According to GGA-PBEsol, the band of the antisymmetric Mo-Cl stretch of Cl bonded to Mo (the higher in wavenumber of 2 such; one mode per cell) at the reacting site after the step Si-H* + MoCl5 → Si-MoCl4* + HCl on Si(100)-(2×1), with one H on each dimer atom (1.2 nm² cell) (remark: the product may have lower forms) has a mean length of the stretching bonds of 2.231 Å.